Calculated properties

MgZr2Au (space group P4mm), on the lattice of MgZr2Rh by DFT-r2SCAN => theoretical E_g 0.00 eV